DFT results

The reaction O-H* + Hf(NMe2)4 → O-Hf(NMe2)3* + HNMe2 (Hf(NMe2)4 = tetrakis(dimethylamido)hafnium) at a full inhibitor layer of butylphosphonic acid (bound by BuPO3H2 + OH* → PC4H10O3* + H2O; 0.7 per nm²) on methylated amorphous SiO2 (a model of SiOCH), with 2.8 Si-CH3 and 1.4 OH per nm² (1.45 nm² cell) was studied in rev-vdW-DF2//r2SCAN+rVV10 (remark: not checked against measurements; one patch of a glass that a learned potential made; the slab may have a lower form; the top may be a constrained point on the way into the layer), where its transition-state level, with the zero of energy at the separated reactants equals -0.29 eV.